Calculated properties

[r2SCAN] CaNi8F24 (calcium nickel fluoride) (Pm-3, #200), wavelength: 555, thickness: 200: lowest principal plasma energy = 2.28 eV, ratio of the two largest principal plasma energies (smaller/larger) = 1, width of the transparency window above the lowest plasmon = 0.00 eV, R at 555 nm = 4 %, −ε_1/ε_2 at 555 nm = 0.00, L* = 35
[r2SCAN] Al3CrZr24N32 (aluminum chromium zirconium nitride) (Pm-3m, #221), wavelength: 555, thickness: 200: lowest principal plasma energy = 4.96 eV, ratio of the two largest principal plasma energies (smaller/larger) = 1, width of the transparency window above the lowest plasmon = 0.11 eV, R at 555 nm = 10 %, −ε_1/ε_2 at 555 nm = 0.00, L* = 39
[PBEsol] AlTi4Si2N8 (R3m, #160), wavelength: 555, thickness: 200: lowest principal plasma energy = 0.08 eV, ratio of the two largest principal plasma energies (smaller/larger) = 1, width of the transparency window above the lowest plasmon = 0.04 eV, R at 555 nm = 15 %, −ε_1/ε_2 at 555 nm = 0.00, L* = 46
[r2SCAN] Sc5Se4S2 (C2/m, #12): lowest principal plasma energy = 3.36 eV, ratio of the two largest principal plasma energies (smaller/larger) = 0.77, total solar absorptance of a smooth, flat surface = 59 %, luminous transmittance in daylight (10 nm film) = 84 %, −ε_1/ε_2 at 633 nm = 0.00, R at 633 nm = 13 %
[r2SCAN+rVV10] Sn3Ta2O6 (P63/mcm): lowest principal plasma energy = 2.23 eV, ratio of the two largest principal plasma energies (smaller/larger) = 1, total solar absorptance of a smooth, flat surface = 36 %, luminous transmittance in daylight (10 nm film) = 65 %, −ε_1/ε_2 at 633 nm = 2.17, R at 633 nm = 62 %
[r2SCAN] Li5Ti8O16 (lithium titanium oxide) (R-3m, #166): lowest principal plasma energy = 1.91 eV, ratio of the two largest principal plasma energies (smaller/larger) = 1, total solar absorptance of a smooth, flat surface = 71 %, luminous transmittance in daylight (200 nm film) = 77 %, −ε_1/ε_2 at 555 nm = 0.00, R at 555 nm = 4 %
[r2SCAN] Mg2Hf6CN7 (Fm-3m): lowest principal plasma energy = 5.76 eV, ratio of the two largest principal plasma energies (smaller/larger) = 1, total solar absorptance of a smooth, flat surface = 42 %, luminous transmittance in daylight (200 nm film) = 1 %, −ε_1/ε_2 at 555 nm = 0.39, R at 555 nm = 33 %
[PBEsol] CaHf3S6 (calcium hafnium sulfide) (C2/m, #12), wavelength: 633, thickness: 10: lowest principal plasma energy = 1.48 eV, ratio of the two largest principal plasma energies (smaller/larger) = 1, width of the transparency window above the lowest plasmon = 0.64 eV, R at 633 nm = 18 %, −ε_1/ε_2 at 633 nm = 0.00, L* = 60
[r2SCAN+rVV10] KBa3Bi4O12 (potassium barium bismuth oxide) (P-42m, #111): lowest principal plasma energy = 3.81 eV, ratio of the two largest principal plasma energies (smaller/larger) = 0.94, total solar absorptance of a smooth, flat surface = 52 %, luminous transmittance in daylight (200 nm film) = 35 %, −ε_1/ε_2 at 555 nm = 0.00, R at 555 nm = 6 %
[r2SCAN] MoRe3B4 (molybdenum rhenium boride) (P3m1, #156), wavelength: 633, thickness: 10: lowest principal plasma energy = 4.43 eV, ratio of the two largest principal plasma energies (smaller/larger) = 0.74, R at 633 nm = 51 %, −ε_1/ε_2 at 633 nm = 0.00, L* = 78, CIELAB a* = -2
[r2SCAN] Mo8O15N (P1), wavelength: 555, thickness: 200: lowest principal plasma energy = 1.53 eV, ratio of the two largest principal plasma energies (smaller/larger) = 0.94, R at 555 nm = 19 %, −ε_1/ε_2 at 555 nm = 0.00, L* = 53, CIELAB a* = 9
[r2SCAN] Li2ZnGa intermetallic (P-43m, #215): lowest principal plasma energy = 6.05 eV, ratio of the two largest principal plasma energies (smaller/larger) = 1, total solar absorptance of a smooth, flat surface = 33 %, luminous transmittance in daylight (10 nm film) = 51 %, −ε_1/ε_2 at 633 nm = 0.31, R at 633 nm = 33 %
[r2SCAN] MgHf3N4 (magnesium hafnium nitride) (Pm-3m, #221): lowest principal plasma energy = 6.70 eV, ratio of the two largest principal plasma energies (smaller/larger) = 1, total solar absorptance of a smooth, flat surface = 31 %, luminous transmittance in daylight (10 nm film) = 69 %, −ε_1/ε_2 at 633 nm = 0.92, R at 633 nm = 52 %
[r2SCAN+rVV10] Ca2Y3Se4I2 (P-3m1, #164): lowest principal plasma energy = 0.20 eV, ratio of the two largest principal plasma energies (smaller/larger) = 1, total solar absorptance of a smooth, flat surface = 49 %, luminous transmittance in daylight (200 nm film) = 15 %, −ε_1/ε_2 at 555 nm = 0.00, R at 555 nm = 4 %
[PBEsol] Hf7C5Cl4 (P-3m1, #164), wavelength: 555, thickness: 200: lowest principal plasma energy = 0.22 eV, ratio of the two largest principal plasma energies (smaller/larger) = 1, width of the transparency window above the lowest plasmon = 0.00 eV, R at 555 nm = 27 %, −ε_1/ε_2 at 555 nm = 0.00, L* = 60
[r2SCAN] CaLuHf2N4 (R-3m): lowest principal plasma energy = 3.65 eV, ratio of the two largest principal plasma energies (smaller/larger) = 1, total solar absorptance of a smooth, flat surface = 49 %, luminous transmittance in daylight (10 nm film) = 95 %, −ε_1/ε_2 at 633 nm = 0.00, R at 633 nm = 11 %